DFT results

r²SCAN predicts that Y4Mn3Co3Al2 (space group #187) has a formation energy of -0.20 eV per atom.

GGA-PBEsol gives Zn2Ga3Ge5 (space group #164) a volume of 20.9 Å³ per atom.

r2SCAN+U gives YMnInO5 (space group #62) a calculated band gap of 1.39 eV.

r²SCAN predicts that FrRbRaSrBi2 (space group #26) has a bulk modulus of 17 GPa.

the learned potential PET-MAD, at its own relaxed structure and not DFT's gives tantalum(III) fluoride (TaF3) (space group #166) a volume in a learned potential, at its own relaxed structure of 16.93 Å³ per atom, a formation energy in a learned potential, at its own relaxed structures of -2.581 eV per atom and an energy above rivals in a learned potential, at its own relaxed structures of 556 meV per atom.

r²SCAN predicts that Co2TiSi (space group #62) has a volume of 12.2 Å³ per atom.

r²SCAN gives TiTcO4 (space group Pnc2) a bulk modulus of 232 GPa.

r²SCAN gives the (130) surface of Mo3Ni2Si3 (space group Cmcm) (no spin) a surface energy of 1.73 J/m².